Computed values

Task: estimate the vdW-DF-cx result for wolframite-type ScTaO₄ (P2/c) (uniaxial [010] strain of -3%).
Answer: volume 11.4 Å³/atom

Q: What does DFT-HSE06 give for LaYSeS (R3m)?
A: The volume is 24.4 Å³/atom.

Task: estimate the DFT-PBEsol result for YAgSSe (Cmm2) (+2.25% strain along the [010] axis, no transverse cell relaxation) (remark: doubtful).
Answer: static dielectric constant 19.5

Task: estimate the DD-r²SCANH result for AlN (uniaxial [0001] strain of -2%).
Answer: computed band gap 6.53 eV
Experiment gives unstrained AlN (wurtzite, P63mc) a band gap of 6.2 eV (298 K).